## Pb₈CuMg₁₅ (space group F-43m, #216)
WC results
N(E) within ~0.4 eV of E_F: 0.169 states/eV per atom

## GaCu₂Ni₃ (space group Cmmm, #65), (100) slab, thickness t = 5.5 Å
HSE results
remark: doubtful: it includes the strain energy of another functional's geometry
surface energy per unit area: 1.78 J m⁻²

## Ga₅NP₃As (space group R3m, #160)
PET-OMAD-S+D3(BJ) (machine-learned potential) results
Voigt–Reuss–Hill shear modulus: 44.18 GPa
Young's modulus E in the Hill approximation: 113.9 GPa
second-order elastic constant C11: 151.3 GPa
second-order elastic constant C12: 63.25 GPa
second-order elastic constant C13: 48.56 GPa
second-order elastic constant C33: 188.2 GPa

## IrLi₆KO₆ (space group R-3m, #166)
r2SCAN+D3(BJ)-ATM results
N(E) within ~0.4 eV of E_F: 0.235 states/eV per atom
spin polarization ratio near the Fermi energy: -96.81 %
maximum local spin moment: 1.031 μ_B

## Rb2CdSe2O6 (space group R-3m), Bi substituting for Se, 1 in 6
r2SCAN+rVV10 results
cell spin magnetic moment: 1 μ_B
maximum local spin moment: 0.242 μ_B

## Ba2ZnO2Cl2 (space group C2/m), Cd substituting for Zn, 1 in 6
r2SCAN+D3(BJ) results
calculated largest gap near E_F: 4.440 eV
calculated HOMO-LUMO gap: 4.440 eV

## Al₄PtGe (space group P4/mmm, #123), (101) slab, thickness t = 10.3 Å
HISS+SOC results
N(E) within ~0.2 eV of E_F: 0.120 states/eV per atom

## MgYSn2 (space group I4/mmm), neutral Mg vacancy, 36-atom cell
GGA-PBEsol results
N(E) within ~0.4 eV of E_F: 0.478 states/eV per atom

## Al₃Pd₂RhHf₃, thin film exposing the (10-10) face, ~12 Å thick, indexed on the ordered crystal's axes, outermost Pd replaced by Ag
HSE results
work function φ: 3.88 eV

## InTi₃S₆ (space group R-3, #148), neutral V_In defect, supercell of 40 atoms
r2SCAN+D3(BJ) results
remark: doubtful: it relaxed to a cell whose proportions differ from the given one's by over 8%
N(E) within ~0.4 eV of E_F: 0.431 states/eV per atom

## RbCl₃ (space group P-1, #2), (100) slab, thickness t = 16.5 Å
r²SCAN results
calculated bandgap energy: 2.55 eV

## Ga₂Ir₂Ta₂Zr (space group R-3m, #166)
GGA-PBEsol results
N(E) within ~0.2 eV of E_F: 0.330 states/eV per atom
Voigt–Reuss–Hill shear modulus: 76.83 GPa
Young's modulus E in the Hill approximation: 199.7 GPa
second-order elastic constant C11: 310.4 GPa
second-order elastic constant C12: 145.9 GPa
second-order elastic constant C13: 102.1 GPa

## Co₄SrBaO₆ (space group C2/m, #12)
HISS results
maximum local spin moment: 0.921 μ_B

## Sn₂Ni₄CaSr (space group P-6m2, #187), Ga_Sn defect, 1 out of 8
r²SCAN results
substitution energy: 0.02 eV

## AgAu₄Mn (space group P4/mmm, #123), (101) slab, thickness t = 9.4 Å
HSE results
remark: not the ground state
calculated bandgap energy: 0.00 eV

## stannite-type ZnCu₂SiTe₄, Sb_Zn defect, 1 out of 4
r²SCAN results
calculated HOMO-LUMO gap: 0.000 eV

## NiPt₅GeSi₂ (space group Cm, #8)
MS-PBEl results
N(E) within ~0.4 eV of E_F: 0.270 states/eV per atom

## IrWNb₆ (space group Amm2, #38), vanadium substituting for niobium (site 1 of 4), 1 out of 24
r2SCAN+SOC results
substitution energy: 0.17 eV

## Ca2MgAu3Al4 (space group C222), Pb substituting for Al (site 1 of 3), 1 in 12
GGA-PBEsol results
remark: doubtful: it relaxed to a cell whose proportions differ from the given one's by over 8%
N(E) within ~0.4 eV of E_F: 0.487 states/eV per atom

## Mg₄STe₃ (space group Pmn2₁, #31), Sb_S defect, 1 out of 4
GGA-PBEsol results
calculated largest gap near E_F: 1.567 eV
calculated HOMO-LUMO gap: 0.281 eV

## Hf3Zr2SSe9 (space group P3m1), neutral Hf-on-Zr antisite (site 2 of 2), 45-atom cell
HSE06+D3(BJ) results
calculated largest gap near E_F: 1.047 eV
calculated HOMO-LUMO gap: 1.047 eV

## Nb₄TaSe₂S₂ (space group C2/m, #12), Br_S defect, 1 out of 6
WC results
N(E) within ~0.4 eV of E_F: 0.545 states/eV per atom

## Pt₃Mo₇W₂ (space group Pm, #6), Ta_W defect (site 2 of 2), 1 out of 4
HSE results
N(E) within ~0.4 eV of E_F: 0.651 states/eV per atom

## AlAgAu₂ (space group P4/mmm, #123), (110) slab, thickness t = 6.6 Å
LDA (VWN) results
remark: doubtful: it includes the strain energy of another functional's geometry
surface energy per unit area: 1.18 J m⁻²

## VHf₄N₄ (space group I4/m, #87), (100) slab, thickness t = 6.9 Å
GGA-PBEsol results
N(E) within ~0.2 eV of E_F: 0.501 states/eV per atom

## NbVAl6 (space group P4/mmm)
GGA-PBEsol results
N(E) within ~0.4 eV of E_F: 0.236 states/eV per atom

## MoCo5 (space group P-62m)
r2SCAN+SOC results
remark: doubtful
net magnetic moment μ: 1.09 μB per atom

## Pt₂LaSrAs₂ (space group P-3m1, #164), (11-20) slab, thickness t = 8.6 Å
AM05 results
work function φ: 3.67 eV

## Ni₂CaSiAs (space group I4mm, #107)
r²SCAN results
atomic volume: 15.6 Å³/atom

## In8P5As2Sb (space group Amm2)
HSE results
calculated largest gap near E_F: 0.702 eV
calculated HOMO-LUMO gap: 0.702 eV

## Cu₄AgPt₂ (space group R3m, #160), (11-20) slab, thickness t = 4.0 Å
GGA-PBEsol results
N(E) within ~0.2 eV of E_F: 0.736 states/eV per atom

## Sn₃In₈ (space group C2/m, #12), (110) slab, thickness t = 13.0 Å
GGA-PBEsol results
surface energy per unit area: 0.49 J m⁻²